{"formula": "aqueous reaction in which HF breaks the Sn-O bond of the Sn(OH)3-OSn(OH)2CH3 cluster (a model for a tin-oxo metal oxide resist)", "case": "3 further explicit waters, etchant at 1 mol/L, a path on which the metal first binds the new group", "xc": "r2SCAN-D4/SMD//B3LYP-D4", "remark": "this method missed its lab check; in ωB97M-V/SMD it lies below a neighboring minimum, so is no barrier from that side; includes the metal's uptake of water; the metal may hold too few waters; forms with a further bridge, which can be much lower, were left out", "Gibbs energy of the third transition state relative to the separated reactants (Sn-O breaks, 25 °C) [kJ/mol]": -46.6}
{"formula": "the aqueous cleavage of the Si-N bond of SiF3-NH2 (a cluster model of silicon nitride) by acid hydrolysis with H3O⁺", "case": "3 further explicit waters, etchant at 1 mol/L, associative path", "xc": "LC-ωPBE-D3(BJ)/SMD//B3LYP-D4", "remark": "this method missed its lab check; a structure keeps a stray imaginary mode; probably too high, as the hydronium must stay beside the bond", "Gibbs energy of the third transition state relative to the separated reactants (H transfer, 25 °C) [kJ/mol]": -15.3}
{"formula": "the aqueous cleavage of the Si-O bond of Si(OSiH3)(OH)2-OSiH3 (a cluster model of SiO2) by water (helped by HF)", "case": "3 further explicit waters, etchant at 1 mol/L, associative path", "xc": "ωB97M-V/SMD//B3LYP-D4", "remark": "this method missed its lab check; in ωB97M-V/SMD it lies below a neighboring minimum, so is no barrier from that side", "Gibbs energy of the third transition state relative to the separated reactants (Si-O breaks, 25 °C) [kJ/mol]": 84.3}
{"formula": "Si–O bond scission in aqueous Si(OH)F2-OSiH3, a molecular model of SiO2, by H2O with the aid of H3PO4", "case": "3 further explicit waters, etchant at 1 mol/L, associative path", "xc": "PBE0-D3(BJ)/SMD//B3LYP-D4", "remark": "this method missed its lab check; in ωB97M-V/SMD it lies below a neighboring minimum, so is no barrier from that side", "Gibbs energy of the third transition state relative to the separated reactants (H transfer, 25 °C) [kJ/mol]": 31.1}
{"formula": "OH⁻-induced splitting of the Si–N bond of the water-solvated silicon nitride cluster Si(NHSiH3)3-NH2", "case": "3 further explicit waters, etchant at 1 mol/L, associative path", "xc": "DLPNO-CCSD(T)/CBS//B3LYP-D4 plus ωB97M-V/SMD solvation", "remark": "this method missed its lab check; in ωB97M-V/SMD it lies below a neighboring minimum, so is no barrier from that side", "Gibbs energy of the third transition state relative to the separated reactants (Si-N breaks and H transfer, 25 °C) [kJ/mol]": 17.6}
{"formula": "aq. Br2 oxidation of GaCl2(H2O)-AsH2 (Ga-As bond, GaAs cluster model)", "case": "3 further explicit waters, etchant at 1 mol/L, multistep oxidation", "xc": "r2SCAN-D4/SMD//B3LYP-D4", "remark": "this method missed its lab check; no saddle was found, so a constrained structure stands in for it; includes the metal's uptake of water; the metal may hold too few waters", "Gibbs energy of the third transition state relative to the separated reactants (As-Br forms and H transfer, 25 °C) [kJ/mol]": -78.2}
{"formula": "the aqueous cleavage of the Sn-O bond of Sn(CH3)(OH)2-OSn(OH)2CH3 (a cluster model of a tin-oxo resist) by HO2⁻ (keeping its O-O bond)", "case": "3 further explicit waters, etchant at 1 mol/L, a path on which the metal first binds the new group", "xc": "r2SCAN-D4/SMD//B3LYP-D4", "remark": "this method missed its lab check; no saddle was found, so a constrained structure stands in for it; includes the metal's uptake of water; the metal may hold too few waters; forms with a further bridge, which can be much lower, were left out", "Gibbs energy of the third transition state relative to the separated reactants (Sn-O breaks, 25 °C) [kJ/mol]": -20.4}
{"formula": "cleavage of the Ga–As bond by H3PO4 in water for the Ga(OH)2(H2O)-AsH2 cluster model of GaAs", "case": "3 further explicit waters, etchant at 1 mol/L, a path on which the metal first binds the new group", "xc": "r2SCAN-D4/SMD//B3LYP-D4", "remark": "this method missed its lab check; in ωB97M-V/SMD it lies below a neighboring minimum, so is no barrier from that side; includes the metal's uptake of water; the metal may hold too few waters", "Gibbs energy of the third transition state relative to the separated reactants (Ga-As breaks, 25 °C) [kJ/mol]": -11.1}
{"formula": "aqueous Si(SiH3)2(OH)-GeH3 + HF2⁻ reaction (Si–Ge cleavage, SiGe cluster model)", "case": "3 further explicit waters, etchant at 1 mol/L, associative path", "xc": "r2SCAN-D4/SMD//B3LYP-D4", "remark": "this method missed its lab check; in ωB97M-V/SMD it lies below a neighboring minimum, so is no barrier from that side", "Gibbs energy of the third transition state relative to the separated reactants (H transfer, 25 °C) [kJ/mol]": 31.1}
{"formula": "NH3-assisted oxidation by H2O2 in water of the Ge-Si bond in a GeH2(SiH3)-SiH3 cluster representing SiGe", "case": "3 further explicit waters, etchant at 1 mol/L, its parts already together, multistep oxidation", "xc": "LC-ωPBE-D3(BJ)/SMD//B3LYP-D4", "remark": "this method missed its lab check; the vibrations don't confirm a saddle", "Gibbs energy of the third transition state relative to the separated reactants (Ge-O forms, O-O breaks and 2 H transfers, 25 °C) [kJ/mol]": 102.9}
{"formula": "the aqueous cleavage of the Ge-H bond of Ge(SiH3)(OH)2-H (a cluster model of SiGe) by F⁻", "case": "3 further explicit waters, etchant at 1 mol/L, associative path", "xc": "ωB97M-V/C-PCM//B3LYP-D4", "remark": "this method missed its lab check; in ωB97M-V/SMD it lies below a neighboring minimum, so is no barrier from that side", "Gibbs energy of the third transition state relative to the separated reactants (H transfer, 25 °C) [kJ/mol]": 123.7}
{"formula": "aqueous wet-etch step in which two HF together break the Si-O bond of the SiO2 model Si(OH)3-OSiH3", "case": "3 further explicit waters, etchant at 1 mol/L, its parts already together, associative path", "xc": "LC-ωPBE-D3(BJ)/SMD//B3LYP-D4", "remark": "this method missed its lab check; in ωB97M-V/SMD it lies below a neighboring minimum, so is no barrier from that side", "Gibbs energy of the third transition state relative to the separated reactants (Si-O breaks, 25 °C) [kJ/mol]": 47.0}
{"formula": "aqueous SiH3-SnH3 + HF2⁻ reaction (Si–Sn cleavage, SiGeSn cluster model)", "case": "3 further explicit waters, etchant at 1 mol/L, associative path", "xc": "PBE0-D3(BJ)/SMD//B3LYP-D4", "remark": "this method missed its lab check; in ωB97M-V/SMD it lies below a neighboring minimum, so is no barrier from that side", "Gibbs energy of the third transition state relative to the separated reactants (Si-F forms and H transfer, 25 °C) [kJ/mol]": 44.6}
{"formula": "the aqueous cleavage of the Si-Si bond of SiH(GeH3)2-SiH3 (a cluster model of SiGe) by OH⁻", "case": "3 further explicit waters, etchant at 1 mol/L, associative path", "xc": "ωB97M-V/SMD//B3LYP-D4", "remark": "this method missed its lab check; in ωB97M-V/SMD it lies below a neighboring minimum, so is no barrier from that side", "Gibbs energy of the third transition state relative to the separated reactants (H transfer, 25 °C) [kJ/mol]": 41.3}
{"formula": "the aqueous cleavage of the Si-O bond of SiF3-OGe(OH)3 (a cluster model of SiGe's oxide) by acid hydrolysis with H3O⁺", "case": "3 further explicit waters, etchant at 1 mol/L, associative path", "xc": "ωB97M-V/SMD//B3LYP-D4", "remark": "this method missed its lab check; in ωB97M-V/SMD it lies below a neighboring minimum, so is no barrier from that side; probably too high, as the hydronium must stay beside the bond", "Gibbs energy of the third transition state relative to the separated reactants (H transfer, 25 °C) [kJ/mol]": 49.9}
{"formula": "cleavage of the Si–Sn bond by HF in water for the SiF3-SnH3 cluster model of SiGeSn", "case": "3 further explicit waters, etchant at 1 mol/L, associative path", "xc": "PBE0-D3(BJ)/SMD//B3LYP-D4", "remark": "this method missed its lab check; no saddle was found, so a constrained structure stands in for it", "Gibbs energy of the third transition state relative to the separated reactants (Si-O forms and H transfer, 25 °C) [kJ/mol]": 49.5}
{"formula": "aqueous cleavage of the Si-H bond of SiH(SiH3)2-H (a cluster model of silicon) by OH⁻ with N(CH3)4⁺", "case": "3 further explicit waters, etchant at 1 mol/L, its parts already together, associative path", "xc": "r2SCAN-D4/SMD//B3LYP-D4", "remark": "this method missed its lab check; in ωB97M-V/SMD it lies below a neighboring minimum, so is no barrier from that side", "Gibbs energy of the third transition state relative to the separated reactants (H transfer, 25 °C) [kJ/mol]": 41.3}